Simulation summary

With HSE06, we obtain for BaIrPtO6 in P312, #149 a largest local magnetic moment (spin contribution) of 1.458 μ_B. With HSE06, we obtain for a (100)-oriented surface of V2MoO6 in P42/mnm, #136 (9.3 Å thick) a largest local magnetic moment (spin contribution) of 1.397 μ_B. With r²SCAN, we obtain for BaCoS2O8 in R-3 a largest local magnetic moment (spin contribution) of 2.691 μ_B. With SCAN+rVV10, we obtain for a (100)-oriented surface of UAsTe in P4/nmm, #129 (4.1 Å thick) a largest local magnetic moment (spin contribution) of 1.557 μ_B. Calculations on the point defect Nb_Mo in Ni2Mo3O8 in P63mc, #186 (1 out of 6) with mTASK yield a largest local magnetic moment (spin contribution) of 1.746 μ_B. With r²SCAN, we obtain for Sc3CrS6 in R-3, #148 a largest local magnetic moment (spin contribution) of 2.833 μ_B. With PBEsol, we obtain for a (100)-oriented surface of Sr2MnTeO6 in I4/m, #87 (5.6 Å thick) (remark: not the ground state) a largest local magnetic moment (spin contribution) of 2.280 μ_B. Calculations on the point defect Bi_Mn in Mg5MnS6 in C2/m, #12 (1 out of 4) with PBEsol yield a largest local magnetic moment (spin contribution) of 4.149 μ_B.